DFT results

compound  space group  system  experimental value  method  remark  result
WO3  Pm-3m  -  formation enthalpy = -843 kJ/mol (ReO3 type)  LAK  doubtful: it includes the strain energy of another functional's geometry  formation energy from the elements -2.33 eV atom⁻¹
Ga3AlN3P  Cm  -  -  PET-MAD-S 1.6 (machine-learned potential)  -  Hill-averaged shear modulus GH 84.59 GPa; polycrystalline Young's modulus (Hill) 214.0 GPa
CsCl-type ruthenium aluminide  -  (001) plane strained biaxially by -1%  -  r2SCAN+rVV10  -  electronic density of states near the Fermi level (within about 0.2 eV) 0.741 states/eV per atom; mean magnitude of the group velocity on the Fermi surface 5.888 10⁵ m/s
α-gallium  -  -  -  RPBE  -  min. optical phonon freq. at Γ (imag. as negative) 90.63 cm⁻¹
tetragonal IrRu  P4/mmm, No. 123  keeping the NbIr lattice  -  GGA-PBEsol  -  electronic density of states near the Fermi level (within about 0.2 eV) 1.144 states/eV per atom; mean magnitude of the group velocity on the Fermi surface 5.748 10⁵ m/s; isotropically averaged Drude plasma energy 8.899 eV; basal-plane Drude plasma energy ħω_p 9.046 eV; bare c-axis plasma frequency ωp,c 8.597 eV; bulk resistivity × MFP, directional mean 4.176 10⁻¹⁶ Ω m²
Hg4ZnSeTe4  R3m  -  -  PBEsol0  -  calculated bandgap 0.52 eV
orthorhombic SiGe  Imm2, No. 44  -  -  GFN1-xTB (tight binding)  -  calculated Eg (direct) 0.266 eV
SnSSe  -  sheet, +2.4% uniaxial strain along a shortest lattice vector, other dimensions held  -  GGA-PBEsol  -  electron effective mass m* 0.34 m_0
monoclinic Ge3Si3N8  Pm, No. 6  -  -  optB88-vdW  -  volume 11.8 Å^3/atom
cubic titanium  Im-3m, No. 229  -  -  GGA-PBE  doubtful: the cell is unstable against strain in DFT  c11 92.50 GPa; c12 113.0 GPa; c44 40.05 GPa
hexagonal CuAgEu2As2  P-6m2, No. 187  keeping the Eu2AgCuP2 lattice  -  GGA-PBE  doubtful  electronic density of states near the Fermi level (within about 0.2 eV) 0.154 states/eV per atom; spin polarisation in the vicinity of the Fermi level 77.73 %
orthorhombic Al8LaBa  Cmmm, No. 65  -  -  rVV10  doubtful  electronic density of states near the Fermi level (within about 0.2 eV) 0.377 states/eV per atom
monoclinic Co4Na3KF12  Pm, No. 6  -  -  PBE+U  -  volume 12.7 Å^3/atom
tetragonal InBa2AsO6  P4/mmm, No. 123  -  -  PET-OMat-S (machine-learned potential)  -  Hill-averaged shear modulus GH 67.82 GPa; polycrystalline Young's modulus (Hill) 168.9 GPa; c11 213.8 GPa; c12 79.33 GPa; c13 60.62 GPa; c33 175.2 GPa
ScB3N4  Pmm2  on the lattice of AlB3N4  -  PBE+D3(BJ)  -  electronic density of states near the Fermi level (within about 0.2 eV) 0.165 states/eV per atom
orthorhombic NiCoMn2  Pmmm, No. 47  -  -  GGA-PBE  -  unit-cell edge length a 2.512 Å; lattice parameter b 3.549 Å; cell parameter along the c axis 5.029 Å; calculated density 8.427 g/cm3; mean nearest-neighbor separation 2.492 Å; shortest Co–neighbor distance in the first coordination shell 2.502 Å
tetragonal Ruddlesden-Popper Hf2Sr3O7  -  -  -  GGA-PBE  -  calculated bandgap 3.75 eV
Ga2SeTe2  -  two-dimensional (2D) nanosheet  -  GGA-PBEsol  -  vacuum work function 4.54 eV
LiCuS  P63/mmc  +3% biaxial strain in the (0001) plane, other dimensions held  -  GGA-PBE  doubtful  low-frequency dielectric constant 51.7
monoclinic AlGa3As4  Cm, No. 8  -  -  PET-OMat-S (machine-learned potential)  -  volume 23.7 Å^3/atom
orthorhombic Nb3TaN4  Pmm2, No. 25  -  -  PET-OMAD-S (machine-learned potential)  -  bulk modulus B 300 GPa
orthorhombic TeGeO4  Cmmm, No. 65  -  -  GGA-PBEsol  -  volume 11.9 Å^3/atom
B2 YMg  -  -  -  WC  -  electronic density of states near the Fermi level (within about 0.2 eV) 1.249 states/eV per atom; mean magnitude of the group velocity on the Fermi surface 2.861 10⁵ m/s
tetragonal NbFePb2O6  P4/mmm, No. 123  (001) plane strained biaxially by -1.2%  -  GGA-PBE  not the ground state  out-of-plane strain normal to (001) 1.322 %